## GdMnGe₂O₇ [Cmme], Se(O) (next to 2 Ge), 1 in 28
RS-DDH results
remark: doubtful
calculated largest spacing between adjacent energy levels near the Fermi level: 2.354 eV